DFT results

| Compound | Space group | System | Functional | Remark | Isotropic hyperfine constant a(²⁹Si) [MHz] | A_dip(²⁹Si) (A∥ = A_iso + 2A_dip) [MHz] |
|---|---|---|---|---|---|---|
| 3C-silicon carbide | F-43m | Sc substitutional on Si (Sc_{Si}), 3C polytype, charge 0, spin 1/2, about C3v symmetry, nucleus: Si with 4 C at 1.88 Å, 4.53 Å from the atom with the most spin, mean of 3 alike | HSE | the isotropic part lacks core polarization | -3.73 | -1.79 |